Simulation summary

α-cristobalite SiO2(101) surface with 4.9 single silanol groups per nm², band of the umbrella of CH3 bonded to O (3 modes per cell) at the reacting site before the step O-Hf(OMe)3* + H2O → O-Hf(OH)(OMe)2* + MeOH (earlier: Hf(OMe)4 monomer binds at O-H and loses OMe as MeOH), 1.6 nm² cell by PBEsol (remark: not checked against measurements) => infrared band strength per cell for out-of-plane polarisation 0.4 km/mol